Computed values

Compound & Space group & System & Method & Average volume per atom [A^3/atom] \\
\hline
BeY$_{3}$PS$_{4}$ & #215 & -3% biaxial strain parallel to (001) & PET-MAD-S 1.6 (machine-learned potential) & 22.2 \\
Ca2ZrSnO6 & P4/mmm & - & GGA-PBE & 14.0 \\